DFT results

With PBEsol, we obtain for a 2D sheet of Hf3S3TeSe2 (remark: doubtful: it includes the strain energy of another functional's geometry) a ΔE_mix vs. isostructural 2D HfSTe and 2D HfSSe of 3.544 meV atom⁻¹.

With PBEsol, we obtain for a 2D sheet of Hf3S3Te2Se (remark: doubtful: it includes the strain energy of another functional's geometry) a ΔE_mix vs. isostructural 2D HfSTe and 2D HfSSe of 6.005 meV atom⁻¹.